[DFT-PBE] SmO (Fm-3m): electronic density of states near the Fermi level (within about 0.2 eV) = 3.366 states/eV per atom, average band velocity magnitude at EF = 0.548 10⁵ m/s, spin polarisation near the Fermi level = 95.71 %, maximum local spin moment = 5.507 Bohr magnetons
[DFT (LDA)] Bi2S2ICl (Pmn2_1): hole conductivity effective mass (directional harmonic mean) = 0.902 mₑ
[DFT-PBEsol] CsRu2O6 (Fd-3m) (remark: doubtful): E_form = -1.21 eV atom⁻¹
[DFT (LDA)] SnSi5 (P3m1): G_Hill = 45.81 GPa, VRH Young's modulus = 115.7 GPa, C11 = 142.8 GPa, C12 = 56.31 GPa, C13 = 40.91 GPa, C33 = 170.1 GPa